Calculated properties

Formula  Symmetry  System  Functional  Remark  Result
bare aluminum (111) substrate  -  band of the bend of CH bonded to two C (the 5th highest in wavenumber of 6 such; 3 modes per cell) at the reacting site after the step RuCp2 → Ru(C5H5)* + C5H5*, cell covering 1.1 square nanometres  r²SCAN+rVV10  such values missed their lab check in r2SCAN+rVV10; the product may have lower forms  harmonic wavenumber (intensity-weighted mean) 845 cm-1; harmonic wavenumber with D in place of H 793 cm-1
O-covered Mo(110) (0.50 ML, threefold sites, 2×1)  -  N atom (in C9H17HfN2; bonded to 2 C and Hf, and to Mo of the surface) of reacted HfCp(NMe2)3 (split into C9H17HfN2 (on Mo and O) and C2H6N (on Mo)), coverage 0.89 × 10¹⁴ cm⁻²  r²SCAN ΔSCF on r²SCAN+rVV10 geometries  not checked against measurements; other products may be lower  core-level N 1s binding-energy shift (relative to N bonded to 2 C and Hf in gaseous HfCp(NMe2)3, a mean over 3 such atoms, after adding the adsorbate-free surface's work function) 0.38 eV; initial-state part of the N 1s shift (relative to N bonded to 2 C and Hf in gaseous HfCp(NMe2)3, a mean over 3 such atoms, after adding the adsorbate-free surface's work function) 2.51 eV; final-state (screening) part of the N 1s shift (relative to N bonded to 2 C and Hf in gaseous HfCp(NMe2)3, a mean over 3 such atoms, after adding the adsorbate-free surface's work function) -2.13 eV
pristine AlN(10-10)  -  C atom (in C4H10AlO; bonded to 3 H and Al) of reacted AlMe2(OiPr) (split into C4H10AlO (on Al and N) and CH3 (on Al)), coverage 0.59 × 10¹⁴ cm⁻²  HSE06 ΔSCF on r²SCAN+rVV10 geometries  its lab check passed, but had no case like this; other products may be lower  core-level C 1s binding energy (from the vacuum level of the adsorbate-free surface, calibrated to one measured line) 288.71 eV
O diffusion along the Σ7 (21-30)[0001] symmetric tilt grain boundary in hcp Ru  -  -  r2SCAN meta-GGA  this method missed its lab check  activation energy including any defect formation (along [0001]) 0.70 eV; activation energy including any defect formation (along [4-510]) 2.26 eV; activation energy in the easiest direction minus the bulk's -0.43 eV; activation energy in the easiest direction minus the bulk's, plus the segregation energy -2.48 eV
GaP (F-43m) with S replacing 3.12% of the P atoms (7.7×10²⁰ cm⁻³)  -  periodically repeated neutral dopants, lattice constants fixed at the undoped r2SCAN values, no SOC  TASK on r²SCAN geometries  not checked against measurements  energy of the conduction valley at L relative to the band edge (undoped host) 0.232 eV; change on doping in the energy of the conduction valley at L relative to the band edge 0.039 eV; energy of the conduction valley at Γ relative to the band edge (undoped host) 0.797 eV; change on doping in the energy of the conduction valley at Γ relative to the band edge -0.041 eV
TaSi2  P6222  Zr diffusion by exchange with a vacancy, occupying the Ta lattice site, associated with a missing Ta atom  optB86b-vdW on r²SCAN geometries  the same calculation in r2SCAN missed its lab check; an upper bound  activation energy of diffusion at a fixed vacancy concentration 5.37 eV
diamond (C)  -  native C interstitial, total magnetic moment 1 μB for q = +1 and 0 μB for q = 0  DD-r²SCAN  the spin is unsure; may be a broken-symmetry spin state  transition level above valence band (+1/0) 1.05 eV; transition level below conduction band (+1/0) 4.54 eV
a-Ga2O3  -  O atom (bonded to 3 Ga; 3.13 Å from the defect) at interstitial H (charge -1; as a hydroxyl; nearest metals Ga at 2.4 Å, Ga at 2.5 Å, Ga at 2.7 Å, Ga at 2.9 Å and Ga at 3.2 Å)  r2SCAN meta-GGA  such values missed their lab check; a learned potential made the glass; metals trap two of the electrons; includes a lasting rearrangement of the glass  quadrupole coupling C_Q of ¹⁷O 6.77 MHz; field-gradient asymmetry η 0.21
LaF3(0001)  -  ligand transfer F* + BCl3 → Cl* + BFCl2, which hands Cl to a top La atom (originally bonded to 9 F; already with 1 Cl in place of as many F), 1.33 nm² cell  transition-state theory on ωB97M-V//r²SCAN+rVV10  r2SCAN+rVV10 missed its lab check on barriers; a lower path may exist; other bonds change too  log10 of the rate constant of crossing the barrier in s⁻¹ (from the adsorbed state, 150 °C) 6.1; log10 of the rate constant of crossing the barrier in s⁻¹ (from the adsorbed state, 250 °C) 7.4; log10 of the rate constant of crossing the barrier in s⁻¹ (from the adsorbed state, 350 °C) 8.3
bare tetragonal SrTiO3(001), SrO-ended  -  ordered monolayer of the carboxylic acid C13H26O2 (R-COOH → RCOO* + H*, R = dodecyl, H* on a surface anion), 1-molecule cell, 3.3 molecules/nm²  rev-vdW-DF2  not checked against measurements  reaction energy per molecule (from the uncoated surface and the gas, negative if favourable) -3.15 eV; reaction energy per area (from the uncoated surface and the gas, negative if favourable) -10.4 eV/nm²
polar orthorhombic (Pca21) ZrO2 with La on 6.25% of the cation sites and compensating vacancies on 1.56% of the O sites  -  clamped to the polar phase's (111) plane at -2% biaxial strain, in its own lowest orientation, one quasi-random Zr30La2O63 cell  HSE06 on r²SCAN+rVV10 geometries  not checked against measurements  highest filled level relative to the polar Pca21 film's (aligned at the anions) 0.00 eV; lowest empty level relative to the polar Pca21 film's (aligned at the anions) 0.01 eV
(110) ZnF2  -  ligand transfer F* + AlCl(CH3)2 → Cl* + AlF(CH3)2, which hands Cl to a top Zn atom (originally bonded to 5 F; already with 1 Cl in place of as many F), simulation cell with a 1.65 nm² cross-section parallel to the surface  r²SCAN+rVV10  other bonds change too; the product has a lower form  zero-point correction to the reaction energy (from the separated reactants to the separated products) 0.01 eV
CH3 adsorbed on Si-terminated NiSi2(111) precovered with 15.6 Ni per nm²  -  1.15 nm² cell  rev-vdW-DF2  -  net Bader charge on the adsorbate -0.18 e; work function change on adsorption -0.04 eV; highest harmonic wavenumber of the adsorbate 3049 cm-1
zinc-blende GaAs  -  complex formed by a Ga vacancy defect and S substituting for As, charge -1, spin 1/2, about Cs symmetry, nucleus: As with 4 Ga at 2.45 to 2.47 Å, 4.16 Å from the atom with the most spin, mean of 2 alike  HSE06 hybrid DFT  the isotropic part lacks core polarization; in a test radical the isotropic part was over 25% off the all-electron value  isotropic ⁷⁵As hyperfine coupling a 8.90 MHz; axial ⁷⁵As hyperfine coupling b (A∥ = a + 2b) 9.93 MHz
post-reaction complex of the ligand exchange RhCl3 + SiH2I2 → RhCl2I + SiH2ClI in the gas phase  -  multiplicity: singlet  r²SCAN-D4//ωB97X-D3(BJ)  not checked against measurements; a ground state's spin is unsure  enthalpy at 298 K relative to the separated reactants -172.1 kJ/mol
Zn diffusing along the Σ7 (321) grain boundary with symmetric tilt about [-111] in face-centred cubic Rh  -  -  r2SCAN meta-GGA  this method missed its lab check; may depend on the cell's width  migration barrier of the Zn interstitial or interstitialcy (along [1-45]) 1.73 eV
monoclinic HfO2  P21/c  complex formed by a Li interstitial defect and Si substituting for Hf, charge 0, spin 1/2, about C1 symmetry, nucleus: Si with 3 O at 1.64 to 1.67 Å and 1 Li at 2.36 Å, part of the defect and with the most spin  HSE06 hybrid DFT  this charge is never the stable one  net spin on the atom (in its Voronoi cell) 0.534 electrons; net s spin on the atom (in its PAW sphere) 0.143 electrons; net p spin on the atom (in its PAW sphere) 0.178 electrons; net d spin on the atom (in its PAW sphere) 0.016 electrons
amorphous In-Ga-Zn-O (In:Ga:Zn = 2:3:1)  -  O atom (bonded to 3 In and 1 Ga; 3.90 Å from the defect) at an O vacancy holding two H (charge +2; as one H on metal and a hydroxyl; the missing O was bonded to 2 In and 1 Ga; nearest metals Ga at 1.8 Å, In at 2.1 Å, In at 2.5 Å, Ga at 2.9 Å and Zn at 3.1 Å)  r2SCAN meta-GGA  such values missed their lab check; a learned potential made the glass  quadrupole coupling C_Q of ¹⁷O -1.02 MHz; field-gradient asymmetry η 0.33
adsorbate-free α-quartz SiO2(0001) closed by ≡Si-O-Si≡ bridges  -  gain peak (mostly the symmetric C-H stretch of CH3 bonded to N) in the infrared difference spectrum (after less before, reacting groups only, field normal to the surface, 20 cm-1 line width) of the step SiMe3(NMe2) → SiMe3* + NMe2*, cell covering 1.4 square nanometres  r²SCAN+rVV10  not checked against measurements; the product may have lower forms  infrared intensity gained (per cell, as that of one line of the same height) 43 km/mol
C segregant at the N-terminated Ir(111)/WC-type TaN(0001) coincidence interface  -  1 solute per 1.02 nm², 16:13 surface unit cell match, twist angle 13.9°, TaN strain 2.7% and 2.7%  DFT (PBEsol)  not checked against measurements; an idealized interface, with no sites tried inside the TaN  segregation energy from an interstitial site in bulk Ir (negative if bound) (most stable site) -1.65 eV
Al2Y  Fd-3m  interstitial N next to a vacancy of Y  LAK + defect scattering theory  not checked against measurements  residual resistivity in the dilute limit 62.5 μΩ cm per at.%
bixbyite Y2O3  -  Ti substituting for Y, charge +2, spin 1/2, on the Y site with 6 O at a mean 2.28 Å, about C1 symmetry, nucleus: O with 1 Ti at 1.94 Å and 3 Y at 2.41 to 2.51 Å, 2.98 Å from the atom with the most spin  r²SCAN on HSE06 geometries  -  quadrupole coupling eQVzz/h of ¹⁷O 2.02 MHz; net spin on the atom (in its Voronoi cell) 0.037 electrons
elementary step Mo(OH)Cl4* + * → MoOCl4* + H* on Mo5Si3(110) with Si termination  -  -  harmonic transition-state theory on r²SCAN+rVV10//rev-vdW-DF2  the same calculation in rev-vdW-DF2 missed its lab check on barriers  log10 of the forward rate constant in s⁻¹ (200 °C) 5.0; log10 of the forward rate constant in s⁻¹ (300 °C) 6.4; log10 of the forward rate constant in s⁻¹ (400 °C) 7.4; log10 of the backward rate constant in s⁻¹ (300 °C, per site at unit coverages) 4.6
HfO2/SiO2 on Si0.75Ge0.25(001) pseudomorphically strained to Si  -  Si atom (bonded to 2 H at 1.48 to 1.50 Å, 1 O at 1.65 Å and 1 Ge at 2.38 Å; bonded to the added H; 0.3 Å into the amorphous SiO2 from the Si0.75Ge0.25/SiO2 interface at the channel's lower face) at interstitial H (charge -1; 1.3 Å into the amorphous SiO2 from the Si0.75Ge0.25/SiO2 interface at the channel's lower face) in a stack  PBEsol ΔSCF on HSE06 geometries  atoms' shifts narrowly missed their lab check; one small model of the interface; the alloy is an ordered stand-in; the frozen core made Si's shifts 12% too large in test molecules; includes this model's interface dipole  core-level Si 2p binding-energy shift (relative to the mean line inside the Si0.75Ge0.25 without the defect) 0.65 eV; initial-state part of the Si 2p shift (relative to the mean line inside the Si0.75Ge0.25 without the defect) -0.12 eV; final-state (screening) part of the Si 2p shift (relative to the mean line inside the Si0.75Ge0.25 without the defect) 0.77 eV
anatase TiO2  -  Sc substituting for Ti, charge 0, spin 1/2, about C2v symmetry, nucleus: Ti with 6 O at 1.83 to 2.09 Å, 2.09 Å from the atom with the most spin, mean of 2 alike  HSE06 hybrid DFT  a lower, rearranged state exists  principal ⁴⁷Ti hyperfine value (smallest in size) 2.65 MHz; principal ⁴⁷Ti hyperfine value (middle in size) 3.12 MHz; principal ⁴⁷Ti hyperfine value (largest in size) 3.24 MHz; core-polarization part of the isotropic ⁴⁷Ti hyperfine coupling -1.10 MHz
Al3Sc  Pm-3m  randomly placed Ta atoms on Sc sites, 12.0 per 100 lattice sites, or 48% of the Sc sites, atoms at rest, averaged over directions  LDA + Kubo-Greenwood on PBEsol geometries  -  residual resistivity 32.1 μΩ cm; residual resistivity per defect concentration 2.7 μΩ cm per % of sites
adsorbate-free Ag(111) surface  -  ordered monolayer of the thiol C7H8S (R-SH → RS* + ½ H2, R = benzyl)  r²SCAN+rVV10 on rev-vdW-DF2 geometries  not checked against measurements; without the metal adatoms that real thiolates bind; a small difference, which magnifies errors  reaction energy per added molecule (on going from 3.47 to 3.97 per nm², negative if favourable) -1.4 eV; reaction energy per added molecule (on going from 3.97 to 4.63 per nm², negative if favourable) -1.9 eV
non-crystalline In-Zn oxide of metal composition In:Zn = 1:5  -  H atom (of a hydroxyl; nearest O at 0.993 and 1.67 Å; its O has Zn at 1.97 Å (which has 4 O), Zn at 2.09 Å (4 O), Zn at 2.22 Å (5 O)) at interstitial H (charge +1; as a hydroxyl; nearest metals Zn at 2.3 Å, Zn at 2.4 Å, Zn at 2.5 Å, Zn at 2.5 Å and Zn at 2.8 Å)  LAK on r²SCAN geometries  such values missed their lab check, which had only other elements; a learned potential made the glass  quadrupole coupling C_Q of ²H 0.206 MHz; field-gradient asymmetry η 0.06
gaseous Ru(CO)4(N2)  -  name: tetracarbonyl(dinitrogen)ruthenium  binary-encounter-Bethe (BEB) theory on G0W0 levels//ωB97X-D3(BJ)  not checked against measurements  peak total electron-impact ionization cross section 20.6 Å²; electron energy at the peak of the ionization cross section 89 eV
amorphous In-Ga-Zn oxide (In:Ga:Zn = 3:1:2)  -  O atom (bonded to 2 In, 1 Ga and 1 Zn; 2.67 Å from the defect) at interstitial H (charge -1; as H on metal; nearest metals In at 1.8 Å, Zn at 2.0 Å, Ga at 2.7 Å, In at 2.8 Å and Zn at 2.9 Å)  LAK on r²SCAN geometries  such values missed their lab check; a learned potential made the glass; usually not the lowest form at this charge; includes a lasting rearrangement of the glass  quadrupole coupling C_Q of ¹⁷O -3.12 MHz
Er-doped antipolar orthorhombic Pbca ZrO2 with 6.25% Er on the cation sites and 1.56% charge-compensating O vacancies on the O sites  -  in-plane cell vectors of the polar phase's (111) plane scaled by +2% biaxial strain, own orientation of lowest energy, one special quasi-random Zr30Er2O63 cell  DFT (PBEsol)  not checked against measurements  shortest edge of the pseudocubic cell 5.087 Å; middle edge of the pseudocubic cell 5.138 Å; longest edge of the pseudocubic cell 5.292 Å
cubic InAs  F-43m  Bi substituting for As, uncharged  PBEsol (partly with r²SCAN force constants) + T-matrix and Boltzmann transport  the same calculation in r2SCAN missed its lab check; the host's gap nearly or wholly closes in this functional  lattice thermal conductivity at 300 K (1e17 defects/cm³) 20.8 W/(m K); lattice thermal conductivity at 300 K (1e18 defects/cm³) 20.3 W/(m K); lattice thermal conductivity at 300 K (1e19 defects/cm³) 17.9 W/(m K); lattice thermal conductivity at 300 K (1e20 defects/cm³) 12.0 W/(m K); lattice thermal conductivity at 300 K (1e21 defects/cm³) 5.88 W/(m K)